Computed values

Ca2MgO3 (Immm, No. 71), (001) surface, film 9.8 angstroms in thickness by rMS-RPBEl → electron affinity 0.93 eV
TiWCu, (100) slab, ~8 Å thick, indexed on the ordered crystal's axes, outermost Cu replaced by Ni by HSE12s → work function 3.82 eV
MgIn5Se8 (I-4m2, No. 119) by r²SCAN → lattice constant a 8.095 Å, lattice constant c 11.45 Å
Rb2AuBi (Cmcm, No. 63) by r²SCAN → lattice constant a 11.25 Å, lattice constant b 7.952 Å, lattice constant c 7.114 Å
ordered In0.2Al0.8P0.2As0.8 (Imm2, No. 44), Mg_Al center (site 2 of 4), 1 out of 20 by GGA-PBEsol → substitution energy 0.80 eV
ordered HfSb0.5As0.25P0.25 (P-3m1, No. 164) by HISS → density of states within about 0.2 eV of the Fermi level 0.172 states/eV per atom
CrAl3, (0001) slab, t ≈ 9 Å, outermost Al atoms replaced with In by HSE12s (remark: doubtful) → work function 3.82 eV
Mo2Cr (P-3m1, No. 164), (0001) surface, film 13.2 angstroms in thickness by LDA → computed band gap 0.00 eV
RuPt5 (P4/mmm, No. 123) by r²SCAN → lattice constant a 2.750 Å, lattice constant c 11.89 Å, density 19.88 g/cm³, mean distance to the nearest neighbour 2.723 Å, shortest distance between two atoms 2.695 Å
Cu2MnGeSe4 (Pmn21, No. 31) by r²SCAN → largest spin moment on one atom 4.395 μB
GeSi3C3Sn (Amm2), (010) surface, 6.9 Å film by HSE → work function 4.82 eV
stephanite (Ag5SbS4), Mg_Sb center, 1 out of 4 by r2SCAN+SOC (remark: doubtful: it includes the strain energy of another functional's geometry) → substitution energy -1.07 eV
Zr4MoIn3 (P4/mmm, No. 123) by r²SCAN → lattice constant a 3.373 Å, lattice constant c 15.06 Å
theta-tantalum nitride, Rh_Ta center, 1 out of 18 by PBEsol+DMFT → largest lasting moment of a d shell in the paramagnet 0.050 μB, largest instantaneous moment of a d shell 1.214 μB
BaPtZn (P63/mmc, No. 194), neutral Zn_Pt center, 36-atom simulation cell by r²SCAN → mean outward shift of the defect site's first shell of neighbours 0.030 Å, largest shift of a host atom 0.071 Å
L10 NbIr, Bi substituting for Ir, 1 in 16 by r²SCAN (remark: doubtful) → substitution energy 1.85 eV
NbW6Mo5 (Immm, No. 71) by r2SCAN+SOC → density of states within about 0.4 eV of the Fermi level 0.433 states/eV per atom
Au8Al (I4/mmm, No. 139), (101) surface, film 3.6 angstroms in thickness by HSE (remark: doubtful) → density of states within about 0.2 eV of the Fermi level 0.360 states/eV per atom
HfZr2Co4Si4 (Imm2, No. 44) by r²SCAN → density 7.741 g/cm³, mean distance to the nearest neighbour 2.428 Å, lattice constant a 3.755 Å, lattice constant b 6.423 Å, lattice constant c 12.61 Å, mean distance from Hf to its 6 nearest neighbours 2.738 Å
lanthanum orthoantimonate (C2/c, No. 15), (001) surface, film 4.1 angstroms in thickness by r2SCAN+D4 → surface energy 0.91 J/m²
CuSnSb (P3m1, No. 156), (11-20) surface, film 4.0 angstroms in thickness by HSE → computed band gap 0.00 eV
Pd2Cu7 (P-31m, No. 162), (10-10) surface, film 7.8 angstroms in thickness by GGA-PBEsol → work function 4.49 eV
IrPd3 (I4/mmm), neutral Pd vacancy (site 1 of 2), 32-atom cell by r²SCAN → mean outward shift of the defect site's first shell of neighbours -0.051 Å, largest shift of a host atom 0.090 Å
stannite Cu2CdSnTe4, W_Cd center, 1 out of 4 by r²SCAN (remark: doubtful: the moment doesn't fit the electron count, so bands are partly filled on this k-mesh) → net spin moment of the cell 1.179 μB, largest spin moment on one atom 0.821 μB